Computed values

- carbon-containing Σ = 13 (431)[1̄11] symmetrical tilt boundary in body-centred cubic W, interstitial segregant, 0.98 atoms/nm² of boundary: r²SCAN min. C-W interatomic distance, d_min 2.15 Å, QTAIM (Bader) atomic charge of the C solute -1.55 e, extra boundary-normal displacement of the grains compared with the clean boundary (positive = expansion) 0.02 Å